Simulation summary

formula & symmetry & system & functional & result \\
\hline
cubic CoAl$_3$ & Pm-3m, no. 221 & - & PET-OMat-S (machine-learned potential) & K$_0$ 132 GPa \\
AlAs & - & neutral antisite arsenic on the aluminum sublattice, 54-atom cell, Al-rich & r²SCAN & ΔE$_f$ 3.9 eV \\
orthorhombic ordered Sc$_{0.8}$Al$_{0.2}$N (010) surface & Immm, no. 71 & 8.9 Å film & GGA-PBEsol & surface energy γ 1.2 J/m2 \\
LuF3 & P-3m1 & (10-10) surface, 13.2 Å film & PBE+D3(BJ) & surface energy γ 0.5 J/m2 \\